First-principles data

We ran SevenNet-l3i5 (machine-learned potential) on C2Ge2HfSi3 (Pm) and found that its modulus of rigidity (Hill average) is 28.55 GPa, its VRH Young's modulus is 79.20 GPa, its Poisson's ratio (Hill) is 0.387, its aggregate compressional wave velocity VP is 5.320 km s⁻¹, its transverse sound velocity vt of the polycrystalline aggregate is 2.283 km s⁻¹ and its elastic Debye temperature θD is 302.5 K.
We ran MACE-MPA-0 (machine-learned potential) on Ga2AsBi (P3m1) and found that its modulus of rigidity (Hill average) is 16.75 GPa, its VRH Young's modulus is 44.40 GPa, its C11 is 63.05 GPa, its C12 is 32.42 GPa, its C13 is 28.14 GPa and its C33 is 78.61 GPa.
We ran PET-OMat-S (machine-learned potential) on Au2Cu2In3Sn (Pmm2) and found that its modulus of rigidity (Hill average) is 21.48 GPa, its VRH Young's modulus is 58.34 GPa, its Poisson's ratio (Hill) is 0.358, its aggregate compressional wave velocity VP is 3.108 km s⁻¹, its transverse sound velocity vt of the polycrystalline aggregate is 1.462 km s⁻¹ and its elastic Debye temperature θD is 179.5 K.
We ran SevenNet-l3i5 (machine-learned potential) on Al3O6Ti (R3) and found that its modulus of rigidity (Hill average) is 107.3 GPa, its VRH Young's modulus is 277.5 GPa, its C11 is 394.8 GPa, its C12 is 177.5 GPa, its C13 is 129.8 GPa and its C33 is 356.2 GPa.
We ran SevenNet-0 (machine-learned potential) on Ni3Pd (Pmmm) and found that its modulus of rigidity (Hill average) is 52.10 GPa, its VRH Young's modulus is 144.0 GPa, its Poisson's ratio (Hill) is 0.382, its aggregate compressional wave velocity VP is 5.291 km s⁻¹, its transverse sound velocity vt of the polycrystalline aggregate is 2.314 km s⁻¹ and its elastic Debye temperature θD is 339.3 K.
When LuIn3O6 (R3) is calculated with SevenNet-0+D3(BJ) (machine-learned potential), the modulus of rigidity (Hill average) is 56.16 GPa, the VRH Young's modulus is 150.4 GPa, the C11 is 254.3 GPa, the C12 is 142.4 GPa, the C13 is 110.5 GPa and the C33 is 191.1 GPa.
When CrN2Zr (P4/mmm) is calculated with MACE-MPA-0 (machine-learned potential), the modulus of rigidity (Hill average) is 100.8 GPa, the VRH Young's modulus is 261.9 GPa, the C11 is 372.0 GPa, the C12 is 170.6 GPa, the C13 is 115.1 GPa and the C33 is 413.4 GPa.
When wurtzite SiGe (P63mc) is calculated with GFN1-xTB (tight binding), the modulus of rigidity (Hill average) is 37.98 GPa, the VRH Young's modulus is 97.61 GPa and the relative energy vs. the sphalerite-type polymorph is 12.79 meV per atom.